r2SCAN + SOC gives Zr(HPO<sub>3</sub>)<sub>2</sub> (P-3m1, trigonal) a SOC-induced valence-band spin splitting of 0.00 meV, a coefficient α of the SOC-induced valence-band spin splitting of 0.00 eV Å, a spin splitting Δ<sub>CB</sub> of 0.00 meV and a k-linear conduction-band spin-splitting coefficient of 0.00 eV Å.
r2SCAN+U shifted to the HSE06 gap gives Cs4UBr7 (#12) a direct optical absorption onset E<sub>onset</sub> at 1 μm⁻¹ of 2.81 eV, a calculated absorption onset relative to the band gap of 0.00 eV, a direct optical absorption onset E<sub>onset</sub> at 10 μm⁻¹ of 5.60 eV, a direct contribution to the absorption coefficient at 589 nm of 0.00 per μm and a theoretical maximum power conversion efficiency of a 0.5 μm thick solar cell from direct absorption of 6.1 %.
r2SCAN shifted to the HSE06 gap gives MgOs2O6 (P42/mnm) a n<sub>o</sub>(589 nm) of 3.58 and a refractive index at 589 nm for light polarized along c of 4.69.
HSE06 predicts that VW<sub>2</sub>Se<sub>4</sub>S<sub>2</sub> (P3m1, trigonal) has a calculated E<sub>g</sub> of 0.00 eV.
r2SCAN gives PdCu<sub>2</sub>Zn<sub>5</sub> (I4/mmm, tetragonal) a CIELAB lightness L* of 83, an a* of 3, a colour coordinate b* of 7 and a metric chroma C*<sub>ab</sub> of 8.
r2SCAN predicts that InNbSeS (P3m1, trigonal) has a ΔE<sub>f</sub> of -0.92 eV per atom.
r2SCAN predicts that Ti<sub>5</sub>Mn<sub>2</sub>Ga (I4/mmm, tetragonal) has a Ti 3d partial density of states at the Fermi level per eV per Ti atom of 0.59, a Mn 3d partial density of states at the Fermi level per eV per Mn atom of 0.73, a Ga 4s partial density of states at the Fermi level per eV per Ga atom of 0.033 and a Ga 4p partial density of states at the Fermi level per eV per Ga atom of 0.16.
r2SCAN predicts that Ba2ZnSn (Fm-3m) has an average Bader charge of Ba of 1.17 e, an average Bader charge of Zn of -0.59 e and an average Bader charge of Sn of -1.75 e.
r2SCAN+rVV10 gives TiGeSe<sub>4</sub> (Cmc2<sub>1</sub>, orthorhombic) an average atomic basin volume of titanium from Bader analysis of 9.8 Å^3, an average atomic basin volume of germanium from Bader analysis of 16.4 Å^3 and an average atomic basin volume of selenium from Bader analysis of 27.8 Å^3.
r2SCAN shifted to the HSE06 gap gives ordered K<sub>0.5</sub>Na<sub>0.5</sub>C (Pnma, orthorhombic) a long-wavelength refractive index of 1.67, a high-frequency relative permittivity of 2.79, an index of refraction at 589 nm of 1.70, a Δn (long-wavelength limit) of 0.217, an optical birefringence at 589 nm of 0.239 and a constringence of 31.
r2SCAN predicts that Fe<sub>2</sub>Ni<sub>3</sub>Zn (P4/mmm, tetragonal) has a volume of 11.3 Å3/atom.
r2SCAN predicts that LiHoSn (P6<sub>3</sub>mc, hexagonal) has a CIELAB lightness L* of 76, an a* of 1, a colour coordinate b* of 11 and a metric chroma C*<sub>ab</sub> of 11.